Q: What does DFT-r2SCAN give for an O atom (bonded to 3 Ga; 3.20 Å from the defect) at interstitial H (charge +1; as a hydroxyl; nearest metals Ga at 2.5 Å, Ga at 2.6 Å, Ga at 2.6 Å, Ga at 2.7 Å and Ga at 3.3 Å) in amorphous gallium zinc oxide with an atomic Ga:Zn ratio of 5:1 (remark: such values missed their lab check; a learned potential made the glass; includes a lasting rearrangement of the glass)?
A: The quadrupole coupling C_Q of ¹⁷O is 6.24 MHz and the field-gradient asymmetry η is 0.11.

Task: estimate the HSE06 on r2SCAN geometries result for an O atom (bonded to 1 Ga and 2 Zn; to 1 Ga and 3 Zn without the defect; 3.77 Å from the defect) at interstitial H (charge -1; as a hydroxyl; nearest metals Ga at 2.5 Å, Ga at 2.7 Å, Ga at 3.1 Å, Ga at 3.3 Å and Ga at 3.3 Å) in amorphous gallium zinc oxide with an atomic Ga:Zn ratio of 2:1 (remark: such values missed their lab check; a learned potential made the glass; metals trap two of the electrons; includes a lasting rearrangement of the glass).
Answer: quadrupole coupling C_Q of ¹⁷O 4.90 MHz

Q: What does DFT-r2SCAN give for an O atom (bonded to 1 In and 2 Ga; 3.18 Å from the defect) at an O vacancy holding one H (charge +1; as H on metal; the missing O was bonded to 2 In and 1 Ga; nearest metals Ga at 1.9 Å, In at 2.7 Å, Ga at 3.0 Å, Ga at 3.2 Å and In at 3.2 Å) in amorphous In-Ga oxide (In:Ga = 1:2) (remark: such values missed their lab check; a learned potential made the glass)?
A: The quadrupole coupling C_Q of ¹⁷O is 3.94 MHz and the field-gradient asymmetry η is 0.84.

Task: estimate the HSE06 on r2SCAN geometries result for an O atom (bonded to 1 In and 3 Zn at 1.96 to 2.19 Å) in amorphous indium zinc oxide with an atomic In:Zn ratio of 1:2 (defect-free, melt-quenched sample 6) (remark: such values missed their lab check; a learned potential made the glass).
Answer: quadrupole coupling C_Q of ¹⁷O -2.18 MHz

Task: estimate the HSE06 on r2SCAN geometries result for an O atom (bonded to 2 In, 1 Ga and 1 Zn at 1.97 to 2.21 Å) in amorphous In-Ga-Zn oxide (In:Ga:Zn = 2:3:1) (defect-free, quenched sample 3) (remark: such values missed their lab check; a learned potential made the glass; the sign means little, as η is near 1).
Answer: quadrupole coupling C_Q of ¹⁷O -1.89 MHz

Q: What does HSE06 on r2SCAN geometries give for an O atom (bonded to 1 In, 1 Ga and 1 Zn at 1.85 to 2.16 Å) in amorphous In-Ga-Zn oxide (In:Ga:Zn = 3:2:1) (defect-free, quenched sample 5) (remark: such values missed their lab check; a learned potential made the glass)?
A: The quadrupole coupling C_Q of ¹⁷O is 4.65 MHz.

Task: estimate the DFT-r2SCAN result for an O atom (bonded to 3 Ga at 1.88 to 1.95 Å) in amorphous indium gallium oxide with an atomic In:Ga ratio of 1:5 (defect-free, melt-quenched sample 6) (remark: such values missed their lab check; a learned potential made the glass).
Answer: quadrupole coupling C_Q of ¹⁷O 6.08 MHz and field-gradient asymmetry η 0.12

Task: estimate the HSE06 on r2SCAN geometries result for an O atom (bonded to 2 Ga and 1 Zn; 1.61 Å from the defect) at interstitial H (charge +1; as a hydroxyl; nearest metals Ga at 2.3 Å, Zn at 2.4 Å, Zn at 2.5 Å, Ga at 2.7 Å and Ga at 2.8 Å) in amorphous gallium zinc oxide with an atomic Ga:Zn ratio of 1:1 (remark: such values missed their lab check; a learned potential made the glass).
Answer: quadrupole coupling C_Q of ¹⁷O 3.06 MHz

Task: estimate the DFT-r2SCAN result for an O atom (bonded to 3 In; 2.87 Å from the defect) at an O vacancy (charge 0; the missing O was bonded to 3 In; nearest metals In at 1.8 Å, In at 1.9 Å, In at 2.2 Å, Zn at 3.4 Å and Zn at 3.5 Å) in amorphous indium zinc oxide with an atomic In:Zn ratio of 5:1 (remark: such values missed their lab check; a learned potential made the glass; it may ionize in a larger cell; includes a lasting rearrangement of the glass; the sign means little, as η is near 1).
Answer: quadrupole coupling C_Q of ¹⁷O 2.81 MHz and field-gradient asymmetry η 0.99

Task: estimate the HSE06 on r2SCAN geometries result for an O atom (bonded to 2 Ga and 1 Zn; 3.32 Å from the defect) at an O vacancy (charge 0; the missing O was bonded to 2 Ga and 1 Zn; nearest metals Ga at 1.5 Å, Ga at 1.6 Å, Zn at 2.7 Å, Ga at 3.0 Å and Ga at 3.5 Å) in amorphous In-Ga-Zn oxide (In:Ga:Zn = 1:4:1) (remark: such values missed their lab check; a learned potential made the glass).
Answer: quadrupole coupling C_Q of ¹⁷O 3.15 MHz

Task: estimate the HSE06 on r2SCAN geometries result for an O atom (of a hydroxyl; neighbours In at 2.24 Å (which has 5 O), In at 2.29 Å (6 O), In at 2.37 Å (6 O); H at 0.982 Å; 0.98 Å from the defect) at interstitial H (charge -1; as a hydroxyl; nearest metals In at 2.4 Å, In at 2.5 Å, In at 2.5 Å, In at 2.9 Å and Ga at 3.2 Å) in amorphous indium gallium oxide with an atomic In:Ga ratio of 2:1 (remark: such values missed their lab check; a learned potential made the glass; it may ionize in a larger cell; metals trap two of the electrons, and in HSE06 such forms are almost never as stable as charge +1; includes a lasting rearrangement of the glass; the sign means little, as η is near 1).
Answer: quadrupole coupling C_Q of ¹⁷O 4.69 MHz and field-gradient asymmetry η 0.86